Computed values

| Compound | Case | Theory | Remark | Result |
|---|---|---|---|---|
| Ga DB (N_3 back-bonds) with added H, Si3N4 on polar GaN, near-interface | 0.6 Å into the GaN from interface 1, the Ga face, (0001), of GaN against Si3N4 | HSE | one site in one model; the passivant doesn't stay bonded at the defect; the defect moves or rebonds away from this site | net spin moment (charge state -1) 1 μB; largest Hirshfeld spin of one atom, on N (charge state -1) 0.45 μB |
| an adlayer of hfac on Al/Cu-terminated η2-CuAl(001) (axes b < c < a) | 1.48 nm² cell, hfac: hexafluoroacetylacetonate | RPBE//rev-vdW-DF2 | not checked against measurements; at best metastable in rev-vdW-DF2; a forced packing, past saturation | mean formation energy per adsorbate (3.4 per nm², against H2O(g), CH4(g), HF(g) and H2(g)) 11.47 eV |
| gaseous AsH(NEt2)2 | name: bis(diethylamino)arsine | G0W0@ωB97X-D3(BJ)//ωB97X-D3(BJ) | - | binding energy of occupied level 1 (counted from the highest, with levels of like energy grouped) 7.8 eV; binding energy of occupied level 2 (counted from the highest, with levels of like energy grouped) 8.6 eV; binding energy of occupied level 3 (counted from the highest, with levels of like energy grouped) 9.4 eV; binding energy of occupied level 4 (counted from the highest, with levels of like energy grouped) 11.5 eV; binding energy of occupied level 5 (counted from the highest, with levels of like energy grouped) 11.7 eV; binding energy of occupied level 6 (counted from the highest, with levels of like energy grouped) 12.2 eV |
| Si | Pd(i) defect, neutral, 1e20 defects/cm³ | HSE06 (partly with r2SCAN force constants) + T-matrix and Boltzmann transport | the same calculation in r2SCAN missed its lab check; rough, as an atom is too loosely held to be harmonic | lattice thermal conductivity at 300 K (free paths limited by boundaries to 20 nm) 14.1 W/(m K); lattice thermal conductivity at 300 K (free paths limited by boundaries to 100 nm) 28.8 W/(m K); lattice thermal conductivity at 300 K (free paths limited by boundaries to 1000 nm) 45.5 W/(m K) |
| reaction Ir(CH2CHCHCH2)(Cp)* → Ir(CH2CHCHCH2)* + (Cp)* on Ir(111) precovered with 7.4 O per nm² | 1.61 nm² cell | harmonic transition-state theory on optB88-vdW//rev-vdW-DF2 | the same calculation in rev-vdW-DF2 missed its lab check on clean surfaces' barriers; DFT didn't follow the whole path; may be too fast, as any rise to the separated fragments isn't counted | log10 of the forward rate constant in s⁻¹ (200 °C) 2.1; log10 of the forward rate constant in s⁻¹ (300 °C) 4.1; log10 of the forward rate constant in s⁻¹ (400 °C) 5.6 |
| alpha-quartz SiO2 | Mg(Si)–Hf(Si) center, in its lowest form at each charge | HSE | the supercell may bias an open shell's anisotropy; depends on the cell's size; not checked against measurements | change in formation energy at a hydrostatic volume change of -1.5% (charge -1, Fermi level at the valence band top) 97 meV; change in formation energy at a hydrostatic volume change of +1.5% (charge -1, Fermi level at the valence band top) -98 meV; change in formation energy at -2% biaxial strain in the (001) plane (charge -1, Fermi level at the valence band top) 350 meV; change in formation energy at +2% biaxial strain in the (001) plane (charge -1, Fermi level at the valence band top) -353 meV; change in formation energy at -1% strain under uniaxial stress along [100] in the most favourable orientation (charge -1, Fermi level at the valence band top) 60 meV; change in formation energy at +1% strain under uniaxial stress along [100] in the most favourable orientation (charge -1, Fermi level at the valence band top) -141 meV |
| amorphous In-Ga-Zn-O (In:Ga:Zn = 1:3:6) | Zn atom (bonded to 4 O at 1.92 to 2.06 Å), defect-free, quenched sample 5 | r²SCAN | such values missed their lab check; a learned potential made the glass; the sign means little, as η is near 1 | quadrupole coupling C_Q of ⁶⁷Zn 14.4 MHz; field-gradient asymmetry η 0.91 |
| CH3CH(CH3)NC(CH)NCH(CH3)CH3 adsorbed on the Co/Si termination of CoSi2(110) | - | rev-vdW-DF2 | this method missed its lab check | formation energy (against CH4(g), NH3(g) and H2(g)) 5.84 eV |
| CF2 on wurtzite ZnO(0001) fluorinated with 5.6 nm⁻² bridging F | coverage 0.92 per nm², intact | r2SCAN+rVV10 | the slab has an unscreened polarization field; a bond of the surface opens | shortest bond from adsorbate F to surface Zn 2.11 Å; shortest bond from adsorbate C to surface Zn 1.95 Å; shortest bond from adsorbate C to surface O 1.35 Å; largest change in C-F bond length on adsorption 0.145 Å |
| gas-phase ion-pair formation e⁻ + SbH2(NEt2) → SbH2⁻ + NEt2⁺ (rearranged) + e⁻ | - | B2GP-PLYP-D3(BJ)//ωB97X-D3(BJ) | not checked against measurements | thermochemical threshold energy at 0 K 5.84 eV |
| hydroxylated α-Al2O3(1-102), with 4.1 terminal OH and 4.1 bridging OH per nm² | C atom (bonded to O and 2 C; one of 2 alike) of intact adsorbed acetylacetone (enol), coverage 0.82 per nm² | HSE06 ΔSCF on r2SCAN+rVV10 geometries | at best metastable, as a reacted form is lower; less sure, as electrons probably drifted into a level that the hole pulls down | core-level C 1s binding energy (from the vacuum level of the adsorbate-free surface, calibrated to one measured line) 292.81 eV |
| bare GaAs(110) slab | etch step *AsH2 + *AsH → *As + AsH3(g) (AsH3 forming from AsH2 and a neighbouring AsH; once the site has reacted with 3 HCl), 1.35 nm² cell | r2SCAN+rVV10 | not checked against measurements; a better way to the gas may need less; the initial surface may have a lower form | overall barrier (largest rise from any state to a later one, desorption included) 1.91 eV |
| tetragonal SrTiO3(001) surface with TiO2 termination, bare to begin with, plus 14.9 adsorbed HCl per nm² | 1.21 nm² cell | r2SCAN+rVV10 | a rebuilt layer, which a real surface needn't reach | mean Bader charge before the modification (surface Sr bonded to 3 Cl of the added atoms) 1.62 e; mean Bader charge after the modification (surface Sr bonded to 3 Cl of the added atoms) 1.64 e; mean length of the intact back bonds to O before the modification (surface Sr bonded to 3 Cl of the added atoms) 2.714 Å; mean length of the intact back bonds to O after the modification (surface Sr bonded to 3 Cl of the added atoms) 2.649 Å |
| NH2/WSi2(112) adsorption system (tetragonal phase, Si-terminated, 14.5 Si/nm² preadsorbed) | 1.24 nm² cell | r2SCAN+rVV10//rev-vdW-DF2 | the same calculation in rev-vdW-DF2 missed its lab check on clean surfaces; the search may have missed a lower arrangement of the layer | formation energy (against NH3(g) and H2(g)) -1.18 eV; change in adsorption energy from the clean surface (positive if weaker) 0.00 eV |
| a single Al adatom at a B step (with a triangular microfacet), with Zn in every second site of its edge, of Al(111) | - | transition-state theory on r2SCAN+rVV10 | this method missed its lab check on barriers; the adatom is metastable, as it's lower once it enters or rearranges the surface; the added element's arrangement is assumed; only a scale, as the barrier is under 3 kT | rate per path of hopping on the terrace (250 °C) 2.7e+11 s⁻¹; rate per path of hopping on the terrace (400 °C) 4.7e+11 s⁻¹ |
| Rh (fcc) sigma-3 (112)[1-10] symmetric tilt grain boundary containing Co | most stable site, one solute atom per 0.71 nm² | r²SCAN | - | shortest Co-Rh distance from the solute 2.55 Å; Bader charge of the Co solute 0.46 e; Hirshfeld magnetic moment of the Co solute 2.17 μB; Voronoi volume of the Co solute 13.3 Å³ |